First-principles data

Ni$_{7}$TiO$_{16}$ (0001) in P-3m1, treated as non-magnetic / r2SCAN+U+rVV10 / surface energy γ 0.2 J m-2
Ag$_{3}$BiSe$_{4}$ (201) in C2/m / r2SCAN meta-GGA / surface energy γ 0.4 J m-2